* AgTe2Se [I4/mmm, No. 139]: PBEsol (remark: doubtful: the cell and its end members may not have kept one structure) alloy formation enthalpy from the Im-3m parent compounds AgTe3 and AgSe3 -25.53 meV/atom
* hafnium aluminum nitride Hf5AlN8 [I-4m2, No. 119], far pair: r2SCAN (remark: doubtful) net spin magnetisation per cell 1.975 μ_B
* platinum indium phosphide Pt5InP [P4/mmm, No. 123], zinc-on-indium substitution, 1 in 4: PBE cell parameter a 3.976 Å, c-axis lattice parameter 7.056 Å, average of the 12 shortest interatomic distances from the doping site 2.830 Å, per-atom volume change ΔV/V_0 -1.246 %
* fluorite-type PtSn2 [Fm-3m]: PBE mean density of states in a window of roughly ±0.4 eV centred on E_F 0.369 states/eV per atom